DFT results

Task: estimate the r2SCAN result for the Ti-Ni compound Ti3Ni (P4/mmm, #123).
Answer: near-Fermi-level density of states (DOS, window half-width ≈ 0.2 eV) 1.090 states/eV per atom, mean Fermi velocity ⟨v_F⟩ 2.356 10⁵ m/s, Drude ħω_p (rms average over x, y and z) 3.550 eV, Drude plasma frequency for light polarized in the basal plane 3.790 eV, Drude plasma frequency for light polarized along c 3.014 eV and directionally averaged resistivity–mean free path product 11.24 10⁻¹⁶ Ω m²

Q: What does LDA give for the V-Ni compound V5Ni (Cmmm, #65)?
A: The near-Fermi-level density of states (DOS, window half-width ≈ 0.2 eV) is 1.163 states/eV per atom.